Q: What does r²SCAN+rVV10 give for the etch step (*O)SiF3 + *Si-F → *O-*Si + SiF4(g) (SiF4 leaving, with a neighbour's F; once the site has reacted with 2 HF) on a-SiO2 (4.1 F/nm²) (at the Si that starts bonded to F at 1.56, F at 1.57, F at 1.57 and O at 1.60 Å, whose 1.60 Å bond breaks, 1.45 nm² cell) (remark: one patch of a glass that a learned potential made; one site of one small amorphous model; the surface is metastable, as it has a lower form; so low a frequency is only rough)?
A: The lower bound on the wavenumber of the unstable (imaginary) mode at the TS is 115 cm⁻¹.

Task: estimate the r²SCAN+rVV10 result for the reaction Si-H* + Si(OEt)4 → Si-OEt* + SiH(OEt)3 (ligand's swap with surface hydrogen) on Si(100)-(2×1):H (one H per dimer atom) (1.18 nm² cell) (remark: so low a frequency is only rough).
Answer: lower bound on the magnitude of the unstable-mode frequency at the transition state 30 cm⁻¹

Task: estimate the r²SCAN+rVV10 result for the etch step *Zr + *OH + HF(g) + NH3(g) → *Zr-F + H2O(g) + NH3(g) (HF turning OH into H2O, with NH3 as the proton's relay) on hydroxylated monoclinic ZrO2(-111) with 2.3 terminal OH, 2.3 bridging OH and 2.3 H2O per nm² (1.33 nm² cell) (remark: the saddle covers only a later part of the step).
Answer: lower bound on the wavenumber of the unstable (imaginary) mode at the TS 320 cm⁻¹